RuO4/N2H4 process for Ru, RuO4(g) + 8 N2H4(g) → Ru(s) + 12 H2(g) + 8 N2(g) + 4 H2O(g)
functional: CCSD(T) with measured sublimation enthalpies
ΔH(298 K) of reaction: -15.90 eV

the gas-phase ligand exchange PtCl2(CO)2 + Si2H6 → PtHCl(CO)2 + SiH3SiH2Cl
functional: PBE0-D3(BJ)//ωB97X-D3(BJ)
remark: not checked against measurements
H(products) − H(reactants) at 298 K: -60.5 kJ mol⁻¹

α-cristobalite SiO2(101) surface with a single-silanol density of 4.9 nm⁻², reaction O-Ta(NMe2)4* + H2O → O-Ta(NMe2)3(OH)* + HNMe2 (co-reactant's ligand exchange; following O-H* + Ta(NMe2)5 → O-Ta(NMe2)4* + HNMe2; the grafted Ta is bonded to one O of the surface), lateral cell area of 1.63 nm²
functional: rev-vdW-DF2//r2SCAN+rVV10
remark: r2SCAN+rVV10 missed its lab check on barriers
activation barrier relative to the adsorbed state: 0.34 eV
ΔETS with reactants at infinite separation as reference: -0.28 eV
reverse barrier height with respect to the products in their adsorbed state: 1.02 eV
ΔE‡_overall, largest rise from any state to a subsequent one, desorption step included: 0.92 eV

electron-induced dipolar dissociation of gaseous TiCl(NH2)2 into TiCl(NH2)⁺ and NH2⁻
functional: ωB97M-V//ωB97X-D3(BJ)
remark: not checked against measurements
0 K thermochemical threshold energy: 10.48 eV

gaseous Mn(EtCp)2, name: bis(ethylcyclopentadienyl)manganese
functional: ωB97M-V//ωB97X-D3(BJ)
remark: a ground state's spin is unsure
E(cation, optimized) − E(cation, neutral geometry): -0.01 eV
change in anion energy upon geometry optimization from the neutral structure: -0.12 eV

polar orthorhombic (Pca21) HfO2 with Gd on 3.12% of the cation sites, Sc on 3.12% of the cation sites and compensating vacancies on 1.56% of the O sites, stress-free, one quasi-random Hf30GdScO63 cell, uniform polarization reversal with oxygen crossing the cation planes, through Pbcm
functional: r2SCAN+rVV10
remark: 4f levels left out
volume per cation at the transition state: 32.69 Å³
calculated Eg (at the transition state): 3.81 eV

adsorbed HI on clean RuAl(110), 1.00 intact molecules per nm²
functional: r2SCAN+rVV10
remark: at best metastable, as a reacted form is lower in r2SCAN+rVV10
shortest adsorbate–surface I–Ru distance: 2.72 Å
largest change in I-H bond length on adsorption: 0.063 Å

gas-phase ligand exchange between NbCl5 and SiH(CH3)3 to form NbHCl4 and SiCl(CH3)3
functional: r2SCAN-D4//ωB97X-D3(BJ)
remark: not checked against measurements
Δ‡H at 298 K (singlet PES, referenced to separated reactants): 46.0 kJ mol⁻¹

clean TiN (100) facet, reaction PhSH → SPh* + H* (by S-H scission, on the surface's metal atoms; PhSH = benzenethiol), 10 Pa gas pressure, 1.16 nm² cell
functional: transition-state theory on r2SCAN+rVV10
remark: this method missed its lab check on sticking probabilities; a structure isn't fully relaxed; with estimated vibrations
Arrhenius activation energy for reaction from the adsorbed state (250 °C): 0.21 eV
log10 of the prefactor of the reaction from the adsorbed state in s⁻¹ at 250 °C: 12.6
decadic logarithm of the rate coefficient in s⁻¹ for reaction out of the adsorbed state at 250 °C: 10.6
log kb (base 10, backward reaction, s⁻¹) at 250 °C: 2.6
log10 of the reaction probability per impingement at T = 250 °C: 0.0

InGaZnO4 with an amorphous structure, O atom (bonded to 3 In and 1 Zn; 2.98 Å from the defect) at an O vacancy holding two H (charge +2; as one H on metal and a hydroxyl; the missing O was bonded to 1 In, 1 Ga and 1 Zn; nearest metals Ga at 1.8 Å, In at 2.4 Å, Zn at 2.5 Å, Zn at 3.0 Å and Ga at 3.6 Å)
functional: DFT (r2SCAN)
remark: such values missed their lab check; a learned potential made the glass
nuclear quadrupole coupling constant C_Q of ¹⁷O: -3.43 MHz
EFG asymmetry parameter η: 0.66

near-interfacial V_O in an amorphous Al2O3/InGaZn4O7 bilayer, both layers amorphous, 0.2 Å into the amorphous InGaZn4O7 from interface 2, total charge 0, reaction: the O vacancy + H2 → 2 H on its cations
functional: HISS
remark: one path at one site in one model; an end point may not be fully relaxed; not checked against measurements
ΔE‡ (forward): 0.83 eV

polar dissociation of an isolated TaO(NH2)2 molecule to Ta(NH2)2⁺ and O⁻ by electron impact
functional: B2GP-PLYP-D3(BJ)//ωB97X-D3(BJ)
remark: not checked against measurements; a ground state's spin is unsure
0 K thermochemical threshold energy: 13.38 eV

substrate-free ZrO2 film with a thickness of 6 cation layers, cut parallel to the (001) plane of the polar Pca21 crystal, polar axis ∥ c, H2O coverage of 2 per 27 Å² cell on each face, face signs from as-cut P
functional: r2SCAN on r2SCAN+rVV10 geometries
remark: not checked against measurements
total energy of the corresponding bulk phase relative to the bulk m-phase (P21/c): 50.0 meV per cation

gaseous WClBr4, name: tetrabromochlorotungsten
functional: PBE0-D3(BJ)//ωB97X-D3(BJ)
remark: not checked against measurements
vertical ionization potential: 8.37 eV
adiabatic ionization energy (AIE): 8.25 eV
VEA: 3.17 eV
AEA: 3.40 eV
vertical electron detachment energy of the anion: 3.51 eV

Cl-terminated (-111) surface of monoclinic HfO2 with 9.2 Cl atoms per nm², reaction Hf(CO)* + 4 Cl* → Hf vacancy + HfCl4(CO)(g) at a top Hf atom (originally bonded to 4 O and 3 Cl), A = 1.31 nm² per surface cell
functional: r2SCAN+rVV10
remark: not checked against measurements; includes the strain of a crowded layer; may include a rearrangement of the surface
energy change on desorption of the etch product: 1.74 eV

gaseous Fe(CO)3⁻, doublet, anion of: tricarbonyliron
functional: ωB97X-D3(BJ)
remark: a ground state's spin is unsure
Hirshfeld charge on Fe: -0.12 e
Hirshfeld group charge per coordinated carbonyl: -0.29 e
Hirshfeld spin population on the Fe atom: 1.31
Hirshfeld spin population on each CO ligand: -0.11

prereaction complex for the ligand exchange MoO2Br2(g) + AlCl3(g) → MoO2BrCl(g) + AlBrCl2(g), calculated as a singlet
functional: ωB97X-D3(BJ)
entropy with respect to the infinitely separated reactants (298 K, 1 bar): -172.2 J/(mol K)
additional inter-reactant O–Al bond distance: 1.86 Å
Mayer bond order of the extra oxygen–aluminum bond connecting the two reactant fragments: 0.63
sum of Hirshfeld charges on the atoms of the first reactant: 0.21 e

TiO2:Y,H (rutile, 1 Y_Ti + 1 H_i in 8 f.u.), lowest-energy arrangement identified, unstressed, P1, a ≤ b in the ideal rutile setting, single-domain constant-strain response at 0 K
functional: r2SCAN+rVV10 with PBEsol's Born charges and ε∞
remark: this method missed its lab check; the cell is polar, so this may be a frozen ferroelectric's response; undoped rutile TiO2 comes out much too soft
lowest principal static k-value: 29.0
second-largest eigenvalue of the total (electronic + ionic) dielectric tensor: 70.0
highest principal value of the static permittivity tensor: 99.4

amorphous InGaZnO_x (In/Ga/Zn molar ratio 1/3/6), In atom (bonded to 5 O; 3.18 Å from the defect) at interstitial H (charge +1; as a hydroxyl; nearest metals Zn at 2.2 Å, Zn at 2.4 Å, Zn at 2.4 Å, Ga at 2.6 Å and Zn at 2.8 Å)
functional: DFT (r2SCAN)
remark: not checked against measurements; a learned potential made the glass; includes a lasting rearrangement of the glass; without the cell's charged background, about 0.2 eV higher per unit of positive charge; with the core hole its sign may differ
In 1s binding energy shift in the initial-state approximation, relative to the In mean in the pristine film: 0.14 eV
initial-state In 1s core-level binding energy shift relative to the same atom in the defect-free structure: 0.09 eV

titanium disilicide (Fddd, #70), migration of the N interstitial, a < b < c, at the highest saddle point for diffusion in the (001) plane, N coordinated by 3 Si and 2 Ti
functional: DFT (r2SCAN)
remark: rough, from a coarse k-mesh
trace of the relaxation volume tensor: 10.1 Å³

bare W(110), benzoic acid adsorbed, 1.13 nm² cell
functional: r2SCAN+rVV10
shift in the slab cell's dipole moment caused by adsorption (positive end towards vacuum counted as positive): 0.57 e Å
ΔΦ: -0.92 eV
zero-point energy correction to the adsorption energy: -0.14 eV
ΔS_ads^harm at 250 °C, 1 bar: -233 J/(mol K)

reaction Ni(tmeda)Cl2* → NiCl2* + tmeda* on Ni-terminated δ-Ni2Si(100) (axes b < a < c), tmeda: tetramethylethylenediamine
functional: RPBE//rev-vdW-DF2
remark: may be bound too weakly, as this method favours another spin; the path may rise further; only an estimate, as no saddle converged
activation energy from the adsorbed reactant: 0.24 eV
saddle-point energy with respect to the gaseous reactant: -0.65 eV

adsorbate-free anatase TiO2(101), ordered monolayer of the thiol C6H6S (R-SH → RS* + H*, R = phenyl, H* on a surface anion), areal density 2.58 nm⁻², 1-molecule supercell
functional: r2SCAN+rVV10 on rev-vdW-DF2 geometries
remark: this kind of calculation missed its lab check; such changes were mostly too negative; protons moved, so the layer isn't quite the equation's product
work function change upon coating (vacuum level shift, no band bending): -1.10 eV

amorphous In-Ga mixed oxide with a molar In-to-Ga ratio of 1:2, O atom (bonded to 1 In and 2 Ga; 3.18 Å from the defect) at an O vacancy (charge 0; the missing O was bonded to 1 In and 2 Ga; nearest metals Ga at 1.6 Å, Ga at 1.8 Å, In at 2.2 Å, Ga at 3.2 Å and Ga at 3.5 Å)
functional: DFT (r2SCAN)
remark: such values missed their lab check; a learned potential made the glass
nuclear quadrupole coupling constant C_Q of ¹⁷O: 6.33 MHz
EFG asymmetry parameter η: 0.23

gas-phase reaction Cu(OtBu) → Cu + OtBu
functional: PBE0-D3(BJ)
remark: not checked against measurements
bond strength as the dissociation enthalpy at T = 298 K: 236.6 kJ mol⁻¹
entropy of reaction, ΔS_rxn (T = 298 K, P = 1 bar): 125 J/(mol K)

reaction Mo((CH3)3CN)Cl* → Mo((CH3)3CN)* + Cl* on Mo(110)
functional: RPBE//rev-vdW-DF2
remark: this method puts whole depositions too far uphill; a bond is so stretched that an adsorbate may be little more than its pieces; a ligand is bound by another atom than usual
reaction energy E_rxn, non-interacting separate adsorbates: -0.24 eV

calcium difluoride (Fm-3m, #225), cubic fluorite phase, [111] tensile loading, zero lateral and shear stresses
functional: RPBE
true tensile stress at 1% strain: 0.58 GPa
true tensile stress at 2.5% strain: 1.35 GPa
true tensile stress at 5% strain: 2.29 GPa
true tensile stress at 7.5% strain: 2.85 GPa
true tensile stress at 10% strain: 3.14 GPa

5-layer stack of WS2 in AbA CaC BcB CbC BcB stacking, atomic planes listed from the bottom, A/B/C for anions and a/b/c for cations
functional: r2SCAN+rVV10
remark: not checked against measurements
CBM energy at 0.53 of the distance from Γ to K, referenced to the top-surface vacuum level: -4.074 eV
CBM weight on layer 1 from the bottom: 2 %
CBM weight on layer 2 from the bottom: 11 %
CBM weight on layer 3 from the bottom: 34 %
CBM weight on layer 4 from the bottom: 38 %
CBM weight on layer 5 from the bottom: 15 %

thermal ALD of IrAl on Al/Ir-terminated IrAl(110) from Ir(acac)(CO)2, then Al(CH3)3, doses: 10 Pa for 2 s then 100 Pa for 10 s, with 5 s purges, acac: acetylacetonate
functional: a mean-field microkinetic model on RPBE//rev-vdW-DF2 (worse than guessing on published processes)
remark: this model missed its lab check; growth from the precursor alone may be false; the model has no sink for the precursor's carbon, so any that stays limits growth; no growth of IrAl, with solid C favoured; that may be false, as this functional puts deposition too far uphill
net Al growth per cycle at 100 °C: 0.00 atoms/nm²
net Ir growth per cycle at 100 °C: 0.00 atoms/nm²
net Al growth per cycle at 200 °C: 0.00 atoms/nm²
net Ir growth per cycle at 200 °C: 0.00 atoms/nm²
net Al growth per cycle at 300 °C: 0.00 atoms/nm²
net Ir growth per cycle at 300 °C: 0.00 atoms/nm²

(111) surface of germanium with one Cl atop every top-layer Ge atom, etch step (*Ge)3GeCl + Cl2(g) → (*Ge)2GeCl2 + *GeCl (Cl2 breaking the Ge-Ge back bond), A = 1.25 nm² per surface cell
functional: r2SCAN+rVV10
remark: not checked against measurements; a ligand bridges two atoms, which the equation doesn't show; other bonds change too
reaction energy ΔEr from the isolated reactants to the product: 0.89 eV

gas-phase reaction Si(NiPr2)(OMe)3 → SiH(OMe)3 + iPrN=CMe2
functional: PBE0-D3(BJ)
remark: not checked against measurements
Δ‡H at 298 K (one step): 274.9 kJ mol⁻¹
entropy change from reactants to transition state at 298 K and 1 bar, one step: -22 J/(mol K)

amorphous InGaZnO_x (In/Ga/Zn molar ratio 1/1/2), O atom (neighbours Ga at 1.82 Å (which has 4 O), Ga at 1.85 Å (3 O), Zn at 1.97 Å (4 O); 3.39 Å from the defect) at an O vacancy (charge +1; the missing O was bonded to 2 Ga and 1 Zn; nearest metals Ga at 1.9 Å, Zn at 2.6 Å, Ga at 2.9 Å, Zn at 3.1 Å and Zn at 3.2 Å)
functional: HSE06 on r2SCAN geometries
remark: not checked against measurements; a learned potential made the glass; this form is never the stable one in HSE06
isotropic component of the ¹⁷O hyperfine tensor: -70.1 MHz
¹⁷O hyperfine tensor eigenvalue closest to zero: -58.1 MHz
intermediate-magnitude principal value of the ¹⁷O hyperfine tensor: -58.8 MHz
¹⁷O hyperfine principal value (largest in magnitude): -93.3 MHz